DFT results

transition-state theory on ωB97M-V//r2SCAN+rVV10 gives the reaction O-H* + Mo(NtBu)2(NMe2)2 → O-Mo(NtBu)2(NMe2)* + HNMe2 (Mo(NtBu)2(NMe2)2 = bis(tert-butylimido)bis(dimethylamido)molybdenum) at a full inhibitor layer of (dimethylamino)trimethylsilane (bound by SiMe3(NMe2) + H* → SiC3H9* + C2H7N; 2.8 per nm²) on a-SiO₂ with an OH site density of 4.1 sites/nm² (1.45 nm² surface unit cell, gas-phase pressure of 10 Pa) (remark: not checked against measurements; one patch of a glass that a learned potential made; the slab has a lower form; with estimated vibrations) an Arrhenius parameter Ea for the rate constant from the adsorbed state at 250 °C of 2.02 eV, a log10 of the surface reaction rate constant relative to the adsorbed state, k in s⁻¹, T = 250 °C of -11.6, a log10 of the backward rate constant (s⁻¹) at 250 °C of 11.2 and a log10 of the reaction probability per surface collision at 250 °C of -24.5. ωB97X-D3(BJ) predicts that the gas-phase reaction GeH₄ + HI → GeH₃I + H₂ has a Ge-I distance (new bond, first product) of 2.49 Å, a Mayer bond order between the newly bonded Ge and I atoms in the first product of 1.04, a q_Hirshfeld(Ge) in product 1 of 0.27 e, a distance between the two newly bonded H atoms in the second product of 0.76 Å and a H–H Mayer bond order (newly formed bond, second product) of 1.00.